Computed values

1. AgBiF4 in P4/mmm, start: HSE06: G0W0 from HSE06 (with r2SCAN's spin-orbit coupling added) least direct gap by G0W0 from HSE06 with spin-orbit coupling 5.12 eV, excess of the least direct gap over the band gap by G0W0 from HSE06 with spin-orbit coupling 0.07 eV
2. SiSeS in P21/c, start: HSE06: G0W0 from HSE06 (with r2SCAN's spin-orbit coupling added) least direct gap by G0W0 from HSE06 with spin-orbit coupling 4.73 eV, excess of the least direct gap over the band gap by G0W0 from HSE06 with spin-orbit coupling 0.05 eV